At the PW6B95-D3(BJ)//ωB97X-D3(BJ) level, the formation of Mo(SiH$_3$)(OH)Cl$_3$ from MoOCl$_3$ and SiH$_4$ via gas-phase addition (remark: not checked against measurements) shows a reaction enthalpy at 298 K of 47.8 kJ/mol.

At the harmonic transition-state theory on r2SCAN+rVV10//rev-vdW-DF2 level, the reaction Ru(acac)* + O* → Ru(CH3C(O)CHC(CH2)O)* + OH* on Ru(10-15) (acac: acetylacetonate) (remark: the same calculation in rev-vdW-DF2 missed its lab check on barriers) shows a log10 of the forward rate constant in s⁻¹ (200 °C, per site at unit coverages) of -1.4, a log10 of the forward rate constant in s⁻¹ (300 °C, per site at unit coverages) of 1.0, a log10 of the forward rate constant in s⁻¹ (400 °C, per site at unit coverages) of 2.7 and a log10 of the backward rate constant in s⁻¹ (300 °C, per site at unit coverages) of -1.7.

At the ωB97X-D3(BJ) level, gaseous ZnCl2(CO) (name: carbonyldichlorozinc) shows a Zn-Cl distance (center to ligand) of 2.109 Å, a Zn-C distance of 2.499 Å, a smallest C-Zn-Cl angle of 98 degrees, a largest C-Zn-Cl angle of 99 degrees and a Cl-Zn-Cl angle of 164 degrees.

At the LAK ΔSCF on r2SCAN geometries level, an In atom (with a share of the trapped electrons; neighbours O at 2.15, 2.18, 2.21 and 2.29 Å; nearest metal In at 3.12 Å; 3.82 Å from the defect) at interstitial H (charge -1; as a hydroxyl; nearest metals In at 2.6 Å, In at 2.6 Å, In at 3.2 Å, Ga at 3.2 Å and In at 3.3 Å) in amorphous In-Ga oxide (In:Ga = 3:1) (remark: not checked against measurements; a learned potential made the glass; it may ionize in a larger cell; metals trap two of the electrons, and in HSE06 such forms are almost never as stable as charge +1; without the cell's charged background, about 0.2 eV higher per unit of positive charge) shows a core-level In 3d binding-energy shift (relative to its element's mean in the defect-free film) of -0.28 eV.

At the DLPNO-CCSD(T)/CBS//B3LYP-D4 plus ωB97M-V/SMD solvation level, Ge-Si bond breaking by HF$_2$⁻(aq) in SiGe modeled as a Ge(SiH$_3$)(OH)$_2$-SiH$_3$ cluster (1 further explicit water, etchant at 1 mol/L, associative path) (remark: this method missed its lab check; with so few waters the separated reactants lie too high, so the etchant seems too reactive) shows a Gibbs energy of the reactant complex relative to the separated reactants (25 °C) of 16.6 kJ/mol, a Gibbs energy of the first transition state relative to the separated reactants (Ge-F forms, 25 °C) of 57.0 kJ/mol, a Gibbs energy of the first intermediate relative to the separated reactants (adduct, 25 °C) of 46.2 kJ/mol, a Gibbs energy of the second intermediate relative to the separated reactants (with the bond broken and a new group on the center, 25 °C) of 127.8 kJ/mol, a Gibbs energy of the third transition state relative to the separated reactants (3 H transfers, 25 °C) of 136.9 kJ/mol and a Gibbs energy of the product complex relative to the separated reactants (25 °C) of -20.1 kJ/mol.

At the ωB97M-V//ωB97X-D3(BJ) level, the gas-phase reaction C$_2$F$_3$⁻ → CF$_2$C + F⁻ (parent molecule: trifluorovinyl radical) (remark: not checked against measurements) shows a dissociation energy at 0 K of 3.50 eV.

According to PBE0-D3(BJ)//ωB97X-D3(BJ), the gas-phase dissociative ionization e⁻ + SiMe2(iBu) → SiMe(iBu) + CH3⁺ + 2 e⁻ (remark: not checked against measurements) has a thermochemical threshold energy at 0 K of 12.80 eV.

At the r2SCAN+rVV10 level, Hf$_{0.5}$Zr$_{0.5}$O$_2$:La (6.25 cat%) in the monoclinic P21/c phase with compensating V_O on 1.56% of sites (lattice-matched to the polar phase's (111) plane under +3% biaxial strain, own minimum-energy orientation, cation disorder from a single Hf$_{15}$Zr$_{15}$La$_2$O$_{63}$ SQS) (remark: not checked against measurements) shows an energy relative to the polar Pca21 film of -34.3 meV per formula unit.

At the detailed balance with unit sticking on r2SCAN+rVV10//rev-vdW-DF2 level, O$_2$ on the Si-terminated IrSi(011) surface (axes b < a < c) (remark: the same calculation in rev-vdW-DF2 missed its lab check on binding energies; some starts fell apart, so it may be short-lived) shows a log10 of the desorption rate constant in s⁻¹ (200 °C) of -6.0, a log10 of the desorption rate constant in s⁻¹ (300 °C) of -2.1 and a log10 of the desorption rate constant in s⁻¹ (400 °C) of 0.6.

At the ωB97M-V//PBE0-D3(BJ) level, the gas-phase reaction ZnBr2 + HF → ZnFBr + HBr (remark: not checked against measurements) shows a reaction enthalpy at 298 K of 73.2 kJ/mol, a Gibbs energy of reaction at 298 K and 1 bar of 70 kJ/mol, a Gibbs energy of reaction at 500 K and 1 bar of 67 kJ/mol and a Gibbs energy of reaction at 700 K and 1 bar of 64 kJ/mol.

At the LAK + Landauer transport level, the Σ9 (221) symmetric tilt grain boundary about the [1-10] axis in CsCl-type NiAl with Cl in place of Ni (solute concentration per unit boundary area: 4.06 nm⁻²) (remark: the same calculation in r2SCAN missed its lab check on pure metals' clean boundaries; a lower structure may exist; the solute changed the boundary's structure; may not be converged) shows a specific resistance added to the clean boundary's of 1.19 fΩ m², a specific resistance of 2.36 fΩ m², a mean electron reflection probability of 71.5 % and a Landauer conductance per area of 0.3021 ×10¹⁵ S/m².

At the DFT-LDA level, rutile TiO2 with 4 Al for Ti and 2 O vacancies in 8 formula units (lowest arrangement found, stress-free, space group P1, the ideal rutile cell's axes a ≤ b, single domain at 0 K and fixed strain) (remark: the same calculation in r2SCAN+rVV10 missed its lab check; the rutile cell is probably only metastable; undoped rutile TiO2 comes out much too soft) shows a lowest principal static permittivity of 17.9, a middle principal static permittivity of 20.8 and a highest principal static permittivity of 31.7.

At the r2SCAN+rVV10 level, the etch step HF(g) → F (on 1 Ga) + H (on 1 O) (HF splitting its H-F bond, starting over Ga and O) on adsorbate-free amorphous InGaZnO$_4$ (1.16 nm² surface cell) (remark: not checked against measurements; no saddle was found; one patch of a glass that a learned potential made; the barrier from the intact adsorbed state is unknown) shows an activation barrier (from the start of the path) of 0.00 eV.

According to HSE, interstitial vanadium (V, which isn't a vacancy) in HfO2 (space group Pca21) (in the lowest form on its migration path) (remark: depends on the cell's size; not checked against measurements) has a relaxation volume (charge +2, Fermi level at the valence band top) of 19.0 Å³ and a relaxation volume (charge +2, Fermi level at the conduction band bottom) of 21.8 Å³.

According to LAK on r2SCAN geometries, an O atom (bonded to 4 Zn; 2.62 Å from the defect) at interstitial H (charge -1; as H on metal; nearest metals Zn at 1.7 Å, In at 1.9 Å, Zn at 2.5 Å, Zn at 3.2 Å and In at 3.3 Å) in amorphous In-Zn oxide (In:Zn = 1:1) (remark: such values missed their lab check; a learned potential made the glass; usually not the lowest form at this charge) has a quadrupole coupling C_Q of ¹⁷O of 1.81 MHz.

According to HSE06 on r2SCAN+rVV10 geometries, a free-standing ZrO$_2$ slab (parent phase: monoclinic P21/c, orientation: (011), cation layers: 3) (without adsorbed species) (remark: this method missed its lab check; the k-mesh can miss a band edge) has an ionisation energy (from the bulk band edge, face with the higher vacuum level) of 7.80 eV and an ionisation energy (from the bulk band edge, face with the lower vacuum level) of 7.10 eV.

At the LDA on r2SCAN+rVV10 geometries level, V_O at the 180° (010) DW in polar o-phase Hf$_{0.5}$Zr$_{0.5}$O$_2$ (Pca2_1) (with the tetragonal pattern reversed and the polar layers in register, which is locally Pbca, cations ordered in planes that alternate along c, charge +2, defect at (0.25, 0.75, 0.25) of the non-polar parent's cell, 3-fold O site, one defect per 53 Å² of wall) (remark: not checked against measurements; uncorrected for its images' field, which can attract the wall) shows a binding energy to the wall (positive if they attract) of -0.003 eV and a size of its energy difference between the two domains of 0.001 eV.

According to ωB97M-V//ωB97X-D3(BJ), the gas-phase ion-pair formation e⁻ + ReO(OMe) → Re(OMe)⁺ + O⁻ + e⁻ (remark: not checked against measurements) has a thermochemical threshold energy at 0 K of 12.87 eV.

At the r2SCAN+rVV10 level, the tetragonal (P42/nmc) phase of ZrO$_2$ doped with Cd on 3.12% of cation sites, with 1.56% of the O sites vacant for charge compensation (relaxed lattice parameters and positions (zero stress), one Zr$_{31}$CdO$_{63}$ SQS, no configurational averaging) shows a mean Born effective charge of Cd of 2.57 e, a mean Born effective charge of Zr of 5.43 e and a mean Born effective charge of O of -2.71 e.

According to HSE06 ΔSCF on r2SCAN geometries, an In atom (neighbours O at 2.11, 2.13, 2.27, 2.30 and 2.34 Å; H at 1.85 Å; nearest metal Zn at 3.05 Å; 1.85 Å from the defect) at an O vacancy holding one H (charge -1; as H on metal; the missing O was bonded to 4 In; nearest metals In at 1.9 Å, In at 2.0 Å, In at 2.3 Å, In at 2.3 Å and Ga at 3.5 Å) in amorphous indium gallium zinc oxide with an atomic ratio of In:Ga:Zn = 3:1:2 (remark: not checked against measurements; a learned potential made the glass; metals trap two of the electrons, and in HSE06 such forms are almost never as stable as charge +1; without the cell's charged background, about 0.2 eV higher per unit of positive charge) has a core-level In 3d binding-energy shift (relative to its element's mean in the defect-free film) of 0.11 eV.

According to HSE, a near-interface V_O at the 4H-SiC(11-20)/SiO$_2$ interface (0.0 Å into the amorphous SiO2 from interface 1, total charge 0, reaction: Si-Si + H2O → Si-OH + H-Si) (remark: one path at one site in one model; an end point may not be fully relaxed; may include a change elsewhere in the stack; the path dips below its start; not checked against measurements) has a forward barrier of 1.21 eV and a reaction energy (final less initial state) of -0.34 eV.

According to PBE0-D3(BJ) on r2SCAN+rVV10 geometries, the reaction Ti-O + HF → Ti-F + H-O of one molecule with one Ti-O bond in TiO$_2$ glass (minimum encountered when sampling such bonds) (remark: barely checked against measurements; a learned potential made the glass; probably about 0.2 eV too low, to judge by coupled cluster on molecules; the search is unsure in glasses with a metal; the molecule may have easier ways to react; the attacked bond doesn't fully break; the energy may include a settling of the glass) has a transition-state energy (relative to the free gas and the empty glass) of 0.00 eV.

At the r2SCAN+rVV10 level, a Xe atom (bonded to Ta of the surface) of reacted XeF2 (split into Xe (on Ta) and 2 × F (on Ta)) on distorted form of the adsorbate-free c-TaN(100) surface (θ = 0.65 nm⁻²) (remark: the thin slab distorts; the surface is metastable, as it has a lower form; other products may be lower) shows a bond length Xe-Ta (to the surface) of 3.16 Å and a height above the adsorbate-free surface's top heavy atom of 2.5 Å.

According to PBE0-D3(BJ), the gas-phase reaction Al(dmap)(CH3)2 → Al(CH3N(CH2)CH2CH(CH3)O)(CH3) + CH4 (dmap: 1-dimethylamino-2-propoxide) (remark: not checked against measurements) has a reaction enthalpy at 298 K of 102.2 kJ/mol and a reaction entropy at 298 K and 1 bar of 134 J/(mol K).

At the RPBE//rev-vdW-DF2 level, CCN adsorbed on Al/Co-terminated CoAl(110) (remark: the same calculation in rev-vdW-DF2 missed its lab check) shows a formation energy (against CH4(g), NH3(g) and H2(g)) of 4.40 eV.

At the rev-vdW-DF2 level, the dissociation of adsorbed MoOBr$_3$ into adsorbed MoBr$_3$ and O on Mo(321) (remark: this method puts whole depositions too far uphill) shows a reaction energy (each species adsorbed separately) of 0.55 eV.

At the r2SCAN on r2SCAN+rVV10 geometries level, a C atom (bonded to 3 H and C; C-C 1.48 Å) of intact adsorbed acetone on dried amorphous SiO$_2$ substrate with exposed, strained silicon sites and 1.4 × 10¹⁴ free OH groups per cm² (θ = 0.69 nm⁻²) (remark: one small patch, and a learned potential made the glass; the surface is metastable, as it has a lower form; at best metastable, as a reacted form is lower; less sure, as electrons probably drifted into a level that the hole pulls down) shows a Bader charge of C (with the core hole, counting its charge) of -1.10 e and an adsorbate's gain of Bader electrons with the core hole (which overstates the charge transfer) of 0.12.

According to GGA-PBEsol, interstitial N (N$_{\mathrm{i}}$) in Rh$_2$Si (space group Pnma, #62) (remark: not checked against measurements) has a formation energy relative to that of N's most stable site (extreme Rh-rich limit, where a native defect costs no energy) of 1.12 eV, a formation energy relative to that of N's most stable site (extreme Si-rich limit, where a native defect costs no energy) of 0.00 eV and a formation energy relative to that of N's most stable site (chemical potentials midway between their two extremes) of 0.00 eV.

At the r²SCAN level, S on the Ru site at the coincidence interface between RuAl(110) and Ta-terminated TaN(0001) in the WC structure (solute on an Ru site 3.4 Å from the interface, one per 1.51 nm², 6:10 cell match, 24.7° rotation, TaN strain 1.6% and -0.5%) (remark: not checked against measurements; an idealized interface, with no sites tried inside the TaN) shows a segregation energy from a substitutional site in bulk RuAl (negative if bound) of -0.34 eV.

According to detailed balance with unit sticking on optB88-vdW//rev-vdW-DF2, AlH2(EtCp) adsorbed on Al/Ir-terminated IrAl(110) (remark: the same calculation in rev-vdW-DF2 missed its lab check on binding energies; a bond is so stretched that an adsorbate may be little more than its pieces; a pose with a barely broken bond is lower; some starts fell apart, so it may be short-lived) has a log10 of the desorption rate constant in s⁻¹ (200 °C) of -15.7, a log10 of the desorption rate constant in s⁻¹ (300 °C) of -9.8 and a log10 of the desorption rate constant in s⁻¹ (400 °C) of -5.7.

At the ωB97M-V/SMD//B3LYP-D4 with no outer waters level, the aqueous equilibrium [Zn(H2O)6]²⁺ + P2O7⁴⁻ ⇌ [Zn(P2O7)(H2O)4]²⁻ + 2 H2O (ligand, in any protonation state: pyrophosphate) (remark: this method missed its lab check; the method's mean absolute error on like measurements is 8.1 log units) shows a log10 of the binding constant at 25 °C of 27.2 and a standard Gibbs energy of reaction at 25 °C of -155.5 kJ/mol.

At the r2SCAN+rVV10//rev-vdW-DF2 level, cyclo[C(CH$_2$CH$_3$)CH$_2$CH$_2$CH$_2$CH$_2$]* → cyclo[C(CH$_2$CH$_3$)CH$_2$CH$_2$CH$_2$CH]* + H* on Ni-terminated δ-Ni$_2$Si(100) (axes b < a < c) (remark: not checked against measurements) shows a reaction energy (each species adsorbed separately) of -0.39 eV.